{"formula": "transition state of the gas-phase reaction MoO2(acac)2 + cyclo[NHSiH2NHSiH2] → MoO2(cyclo[NSiH2NHSiH2])(acac) + Hacac", "case": "singlet path; second reactant: a molecular model of a silazane ring of two Si; surface modeled: silicon nitride; Hacac: acetylacetone (enol), acac: acetylacetonate", "xc": "ωB97X-V", "magnitude of the imaginary frequency [cm-1]": 1014, "total Hirshfeld charge on the first reactant's atoms [e]": 0.01}